{"formula": "TiSn2S6", "case": "two-dimensional crystal, biaxial strain ε_∥ = +1.5%", "xc": "DFT-PBEsol", "strain energy per atom [meV per atom]": 3.753, "mean normal membrane stress (tension positive) [N/m]": 1.248}
{"formula": "Na2Mn2CS", "sg": "P4mm", "xc": "DFT-PBE", "net magnetic moment μ [μB/atom]": 0.4}
{"formula": "SnPtS2Se2", "sg": "C2/m", "xc": "PBE+D3(BJ)", "density of states within about 0.2 eV of the Fermi energy [states/eV per atom]": 0.057}
{"formula": "BiVS4", "sg": "P-6m2", "xc": "DFT (r2SCAN)", "remark": "doubtful: it includes the strain energy of another functional's geometry", "formation energy from the elements [eV per atom]": -0.3}
{"formula": "Pb2Hg3Te5", "sg": "I-4m2", "xc": "DFT (LDA)", "formation energy from the elements [eV per atom]": -0.1}
{"formula": "AlN", "sg": "F-43m", "xc": "DFT (r2SCAN)", "crystallographic density D_x [g/cc]": 3.268, "⟨d_NN⟩ [angstrom]": 1.891, "lattice parameter a [angstrom]": 4.367, "⟨d⟩ from the N site to its 4 NNs [angstrom]": 1.891, "observed": "a = 4.38 Å (zincblende); AlN (point group 6mm, P63mc): density = 3.26 g/cm³"}
{"formula": "Mg4As2O9", "sg": "P-3c1", "case": "biaxially strained by -1.2% in the (0001) plane", "xc": "PET-OMAD-S (machine-learned potential)", "atomic volume [Å3/atom]": 10}
{"formula": "cubic SrTiO3", "sg": "Pm-3m", "case": "+2.4% uniaxial strain along [111]", "xc": "GW (G0W0@LDA)", "calculated electronic band gap [eV]": 3.4, "observed": "unstrained SrTiO3 (cubic perovskite, Pm-3m): band gap = 3.2 eV"}